Simulation summary

clean molybdenum (110) surface, MoCl5 adsorbed on a full inhibitor layer of methanesulfonic acid (bound by MeSO3H → CH3SO3* + ½ H2; 5.9 per nm²), less one molecule per cell,, lateral cell area 1.54 nm², under 10 Pa of gas | transition-state theory on r²SCAN+rVV10 (remark: not checked against measurements; each molecule is taken to wait as the bound ion; the adsorbed precursor is ionized, so this holds only at about one per cell; the reference layer relaxed to a lower form; with estimated vibrations) | base-10 logarithm of the equilibrium fractional coverage of the intact adsorbate at 400 °C, without reactions: 0.0
a-HfO<sub>2</sub> (6.7 OH/nm²), (cyclopentadienyl)tris(dimethylamido)hafnium adsorbed on a full inhibitor layer of acetic acid (bound by AcOH + OH* → C2H3O2* + H2O; 6.7 per nm²), less one molecule per cell,, lateral cell area 1.19 nm², under 10 Pa of gas | transition-state theory on HSE06-D3(BJ)//r²SCAN+rVV10 (remark: not checked against measurements; a better pose may have been missed; one patch of a glass that a learned potential made; with estimated vibrations) | base-10 logarithm of the equilibrium fractional coverage of the intact adsorbate at 250 °C, without reactions: -8.2
clean ruthenium (0001) surface, HfCl4 adsorbed on a full inhibitor layer of iodoethane (bound by EtI → C2H4* + I* + ½ H2; 2.5 per nm²), less one molecule per cell,, lateral cell area 1.57 nm², under 10 Pa of gas | transition-state theory on r²SCAN+rVV10 (remark: not checked against measurements; with estimated vibrations) | base-10 logarithm of the equilibrium fractional coverage of the intact adsorbate at 250 °C, without reactions: 0.0
clean tungsten (110) surface, pentakis(dimethylamido)tantalum adsorbed on a full inhibitor layer of aniline (bound by aniline → C6H6N* + ½ H2; 2.0 per nm²), less one molecule per cell,, lateral cell area 1.48 nm², under 10 Pa of gas | transition-state theory on optB88-vdW//r²SCAN+rVV10 (remark: not checked against measurements; with estimated vibrations) | base-10 logarithm of the equilibrium fractional coverage of the intact adsorbate at 250 °C, without reactions: -3.9
dried a-SiO<sub>2</sub> with strained, exposed Si sites and 1.4 free OH/nm², SiHCl3 adsorbed, lateral cell area 1.45 nm², under 10 Pa of gas | transition-state theory on r²SCAN+rVV10 (remark: not checked against measurements; one patch of a glass that a learned potential made; the slab has a lower form) | base-10 logarithm of the equilibrium fractional coverage of the intact adsorbate at 250 °C, without reactions: -7.3
bare Cu(111), bis(ethylcyclopentadienyl)ruthenium adsorbed on a full inhibitor layer of 2,2,6,6-tetramethyl-3,5-heptanedione (enol) (bound by Hthd → C11H19O2* + ½ H2; 1.3 per nm²), less one molecule per cell,, 1.48 nm² cell, gas at 10 Pa | transition-state theory on r²SCAN+rVV10 (remark: not checked against measurements; the inhibitors move aside, over an unknown barrier; with estimated vibrations) | base-10 logarithm of the equilibrium fractional coverage of the intact adsorbate at 250 °C, without reactions: -3.8
clean (100)-oriented TiN surface, tetrakis(dimethylamido)zirconium adsorbed on a full inhibitor layer of aniline (bound by aniline → C6H6N* + ½ H2; 4.5 per nm²), lateral cell area 1.78 nm², under 10 Pa of gas | transition-state theory on rev-vdW-DF2//r²SCAN+rVV10 (remark: not checked against measurements; its electronic state is in doubt; with estimated vibrations) | base-10 logarithm of the equilibrium fractional coverage of the intact adsorbate at 250 °C, without reactions: -10.3
β-phase Si<sub>3</sub>N<sub>4</sub>(0001) covered by 6.0 OH and 6.0 NH per nm², HfCl4 adsorbed, lateral cell area 1.50 nm², under 10 Pa of gas | transition-state theory on optB88-vdW//r²SCAN+rVV10 (remark: not checked against measurements; includes a surface proton's move; the slab has a lower form) | base-10 logarithm of the equilibrium fractional coverage of the intact adsorbate at 250 °C, without reactions: -0.2
AlN(0001) with every outermost Al atom capped, 75% by NH<sub>2</sub> and 25% by NH<sub>3</sub>, Hf(NO3)4 adsorbed, lateral cell area 1.00 nm², under 10 Pa of gas | transition-state theory on r²SCAN+rVV10 (remark: not checked against measurements; the adsorbed molecule has a nearly broken bond; the polar slab has an unscreened field) | base-10 logarithm of the equilibrium fractional coverage of the intact adsorbate at 250 °C, without reactions: -8.4
a-WO<sub>3</sub> surface (4.1 OH nm⁻²) representing the native oxide of tungsten, tetrakis(dimethylamido)hafnium adsorbed on a full inhibitor layer of trimethoxy(propyl)silane (bound by Si(nPr)(OMe)3 + H* → SiC5H13O2* + CH4O; 2.0 per nm²), lateral cell area 1.46 nm², under 10 Pa of gas | transition-state theory on optB88-vdW//r²SCAN+rVV10 (remark: not checked against measurements; its electronic state is in doubt; may be too low, as electrons probably enter the slab's coarsely sampled conduction band; one patch of a glass that a learned potential made; the adsorbed precursor has a lower state, perhaps behind a barrier; with estimated vibrations) | base-10 logarithm of the equilibrium fractional coverage of the intact adsorbate at 250 °C, without reactions: -13.7
amorphous Al2O3 with 7.2 OH per nm², MoF6 adsorbed on a full inhibitor layer of butylphosphonic acid (bound by BuPO3H2 + OH* → PC4H10O3* + H2O; 5.4 per nm²), 1.11 nm² cell, gas at 10 Pa | transition-state theory on r²SCAN+rVV10 (remark: not checked against measurements; one patch of a glass that a learned potential made; the reference layer relaxed to a lower form; the slab has a lower form; with estimated vibrations) | base-10 logarithm of the equilibrium fractional coverage of the intact adsorbate at 400 °C, without reactions: -9.3
clean platinum (111) surface, tetrakis(dimethylamido)hafnium adsorbed on a full inhibitor layer of trimethoxy(propyl)silane (bound by Si(nPr)(OMe)3 → SiC6H15O3* + ½ H2; 1.8 per nm²), lateral cell area 1.67 nm², under 10 Pa of gas | transition-state theory on r²SCAN+rVV10 (remark: not checked against measurements; with estimated vibrations) | base-10 logarithm of the equilibrium fractional coverage of the intact adsorbate at 250 °C, without reactions: -9.0